| Compound | Symmetry | Case | Theory | Remark | Highest Γ-point phonon frequency [1/cm] |
|---|---|---|---|---|---|
| SrN3Br | P21/m, no. 11 | - | PBEsol | without LO-TO splitting | 2143 |
| NbVN2 | P3m1, no. 156 | - | HSE06 | without LO-TO splitting | 681 |
| BaSr2Pb3S6 | C2/m, no. 12 | - | r²SCAN | without LO-TO splitting | 244 |
| LiNbO3-type LiTaO3 | - | +0.8% equibiaxial strain in (10-10) | PBEsol | without LO-TO splitting | 897 |